Calculated properties

1. InGaZnO<sub>4</sub> quenched into the amorphous state at 270 K ps⁻¹, Zn atom (bonded to 4 O; 2.93 Å from the defect) at an O vacancy holding one H (charge +1; as H on metal; the missing O was bonded to 1 In and 3 Zn; nearest metals Zn at 1.9 Å, Zn at 2.3 Å, In at 2.6 Å, Zn at 2.9 Å and Ga at 3.2 Å): LAK on r²SCAN geometries (remark: such values missed their lab check; a learned potential made the glass; includes a lasting rearrangement of the glass; the sign means little, as η is near 1) QCC C_Q for Zn-67 24.4 MHz
2. amorphous 1:3:6 indium-gallium-zinc oxide, Zn atom (bonded to 4 O; 3.19 Å from the defect) at an O vacancy holding one H (charge +1; as H on metal; the missing O was bonded to 1 In and 2 Zn; nearest metals Zn at 1.9 Å, In at 2.1 Å, Zn at 2.4 Å, Zn at 3.0 Å and Zn at 3.0 Å): HSE06 on r²SCAN geometries (remark: such values missed their lab check; a learned potential made the glass) QCC C_Q for Zn-67 -21.4 MHz
3. amorphous In-Ga-Zn oxide (In:Ga:Zn = 4:2:3), Zn atom (neighbours O at 1.85, 1.87 and 1.91 Å; nearest metal In at 3.01 Å; 2.28 Å from the defect) at an O vacancy (charge +2; the missing O was bonded to 1 In, 1 Ga and 2 Zn; nearest metals Zn at 2.3 Å, Zn at 2.3 Å, Ga at 2.9 Å, Ga at 3.2 Å and In at 3.7 Å): HSE06 on r²SCAN geometries (remark: such values missed their lab check; a learned potential made the glass; includes a lasting rearrangement of the glass) QCC C_Q for Zn-67 60.0 MHz, η (EFG) 0.23
4. amorphous 1:1:2 indium-gallium-zinc oxide, Zn atom (bonded to 5 O at 1.98 to 2.31 Å), undefected host, quenched structure no. 3: HSE06 on r²SCAN geometries (remark: such values missed their lab check; a learned potential made the glass) QCC C_Q for Zn-67 -13.6 MHz
5. non-crystalline In-Zn oxide of metal composition In:Zn = 1:3, Zn atom (bonded to 4 O; to 5 O without the defect; 2.38 Å from the defect) at an O vacancy (charge 0; the missing O was bonded to 1 In and 3 Zn; nearest metals Zn at 1.7 Å, Zn at 1.9 Å, In at 2.2 Å, Zn at 2.4 Å and Zn at 3.1 Å): HSE06 on r²SCAN geometries (remark: such values missed their lab check; a learned potential made the glass; it may ionize in a larger cell; the sign means little, as η is near 1) QCC C_Q for Zn-67 -24.7 MHz
6. amorphous In-Ga-Zn oxide (In:Ga:Zn = 5:1:6), Zn atom (bonded to 4 O; to 5 O without the defect; 2.03 Å from the defect) at an O vacancy (charge +2; the missing O was bonded to 1 In, 1 Ga and 2 Zn; nearest metals Zn at 2.0 Å, Ga at 2.1 Å, In at 2.3 Å, Zn at 2.8 Å and Zn at 3.0 Å): HSE06 on r²SCAN geometries (remark: such values missed their lab check; a learned potential made the glass) QCC C_Q for Zn-67 18.3 MHz
7. non-crystalline In-Zn oxide of metal composition In:Zn = 1:5, Zn atom (bonded to 4 O; 2.69 Å from the defect) (the higher in coupling of 2 such) at interstitial H (charge -1; as H on metal; nearest metals Zn at 1.6 Å, Zn at 1.7 Å, Zn at 2.7 Å, Zn at 2.7 Å and Zn at 2.8 Å): LAK on r²SCAN geometries (remark: such values missed their lab check; a learned potential made the glass; usually not the lowest form at this charge) QCC C_Q for Zn-67 -14.7 MHz
8. non-crystalline Ga-Zn oxide of metal composition Ga:Zn = 1:5, Zn atom (bonded to 4 O; 3.77 Å from the defect) at interstitial H (charge -1; as a hydroxyl; nearest metals Zn at 2.5 Å, Zn at 2.5 Å, Zn at 2.6 Å, Zn at 2.6 Å and Zn at 3.1 Å): r2SCAN meta-GGA (remark: such values missed their lab check; a learned potential made the glass; metals trap two of the electrons, and in HSE06 such forms are almost never as stable as charge +1; includes a lasting rearrangement of the glass) QCC C_Q for Zn-67 9.0 MHz, η (EFG) 0.66
9. amorphous 1:2:1 indium-gallium-zinc oxide, Zn atom (bonded to 5 O; 3.44 Å from the defect) at an O vacancy (charge 0; the missing O was bonded to 2 Ga and 1 Zn; nearest metals Ga at 1.5 Å, Ga at 1.6 Å, Zn at 2.1 Å, Zn at 3.4 Å and Ga at 3.5 Å): LAK on r²SCAN geometries (remark: such values missed their lab check; a learned potential made the glass) QCC C_Q for Zn-67 20.4 MHz
10. amorphous 2:2:1 indium-gallium-zinc oxide, Zn atom (bonded to 4 O at 1.92 to 1.99 Å), undefected host, quenched structure no. 4: r2SCAN meta-GGA (remark: such values missed their lab check; a learned potential made the glass) QCC C_Q for Zn-67 18.4 MHz, η (EFG) 0.29
11. amorphous In-Ga-Zn oxide (In:Ga:Zn = 2:1:2), Zn atom (bonded to 4 O at 1.93 to 2.05 Å), defect-free, quenched sample 1: HSE06 on r²SCAN geometries (remark: such values missed their lab check; a learned potential made the glass) QCC C_Q for Zn-67 -22.1 MHz
12. amorphous 2:1:1 indium-gallium-zinc oxide, Zn atom (bonded to 4 O; 3.73 Å from the defect) at interstitial H (charge +1; as a hydroxyl; nearest metals In at 2.6 Å, In at 2.8 Å, Ga at 2.8 Å, In at 2.9 Å and Ga at 3.1 Å): HSE06 on r²SCAN geometries (remark: such values missed their lab check; a learned potential made the glass) QCC C_Q for Zn-67 -14.2 MHz